{"compound": "In1 O4 Ta1", "space_group": "Cmmm, #65", "system": "+4.5% biaxial strain parallel to (001), zero out-of-plane strain", "method": "DFT-r2SCAN", "E_strain [meV per atom]": 56.51, "mean in-plane stress (negative in compression) [GPa]": 14.82}